Calculated properties

According to hybrid DFT (HSE06), a (100)-oriented Ir3Pt surface in I4/mmm (t_film = 3.8 Å) has an electron work function of 5.9 eV.

At the r2SCAN+SOC level, a (001)-oriented AuInTe2 surface in I-42m (t_film = 6.9 Å) shows a computed energy gap of 1.8 eV.

At the DFT (PBEsol) level, gallium substituting for gold in Co3AuN in Pm-3m (1/8 substitution) shows a DOS near EF (about ±0.4 eV) of 1.067 states/eV per atom, a spin polarisation in the vicinity of the Fermi level of -61.40 %, a total spin magnetic moment of the cell of 31.19 Bohr magnetons and a largest on-site spin moment of 1.297 Bohr magnetons.

According to vdW-DF2, CaRuNiGa2 in I-4m2 has a DOS near EF (about ±0.2 eV) of 0.348 states/eV per atom.

According to BEEF-vdW, a (010)-oriented NbMo5 surface in C2/m (t_film = 4.5 Å) (remark: doubtful: it includes the strain energy of another functional's geometry) has a γ_surf of 2.8 J/m².

According to DFT (PBEsol), aluminum substituting for gallium in VNiGa in P-6m2 (1/12 substitution) has a DOS near EF (about ±0.4 eV) of 1.001 states/eV per atom, a spin polarisation in the vicinity of the Fermi level of 2.60 % and a largest on-site spin moment of 0.091 Bohr magnetons.

According to DD-r2SCANH+SOC, a neutral S-on-Se antisite (next to 3 Hg and 1 Zn) in HgZn2SSe2 in P3m1 (24-atom cell) has a computed maximum gap around the Fermi energy of 1.226 eV and a computed occupied-unoccupied gap of 1.226 eV.

According to SevenNet-l3i5 (machine-learned potential), a neutral platinum vacancy defect (next to 10 Pt and 2 Sc) in ScPt7 in Fm-3m (Pt-rich case, periodic cell with 32 atoms) has a defect formation energy of 1.1 eV.

According to hybrid DFT (HSE06), a (11-20)-oriented Rb4PtAs2 surface in R-3m (t_film = 5.8 Å) has an electron work function of 1.4 eV.

At the vdW-DF3-opt2 level, a (010)-oriented RbH2OF surface in Pnma (t_film = 4.1 Å) (remark: doubtful: the cells may differ in a second way, such as a distortion that only some of them made, so their differences needn't come from the stated change) shows an ionization potential of 6.3 eV.

According to DFT (r2SCAN), Zn substituting for Al (5-fold site) in La2Ag2Al3 in C2/m (1 in 12) has a DOS near EF (about ±0.4 eV) of 0.602 states/eV per atom.

According to rVV10, Ir2PtAl3 in P4/mmm has a DOS near EF (about ±0.4 eV) of 0.217 states/eV per atom.

According to DFT (PBEsol), IrRh2Al3 in P4/mmm has a C33 of 346.4 GPa, a C44 of 126.8 GPa, a Poisson's ratio (Hill) of 0.284, a longitudinal sound speed in the polycrystalline material of 6.111 km/s, a S-wave velocity of the polycrystalline material of 3.359 km/s and a Debye temperature from elastic wave velocities of 471.6 K.

At the rVV10 level, ThNAt in P4/nmm shows a direction-averaged hole mass mh (harmonic mean) of 0.398 mₑ, an isotropic shear modulus μ (Hill approximation) of 25.74 GPa, a VRH-averaged elastic modulus E of 63.39 GPa, a C11 of 129.3 GPa and a C12 of 34.87 GPa.

According to r2SCAN+rVV10, BaSr2FeSn2O9 in P-3m1 (remark: doubtful: it includes the strain energy of another functional's geometry) has an E_f of -2.4 eV per atom.

At the hybrid DFT (HSE06) level, phosphorus substituting for sulfur in ScInS2 in P63/mmc (1/16 substitution) (remark: doubtful: it includes the strain energy of another functional's geometry) shows a substitution energy E_sub of 2.3 eV.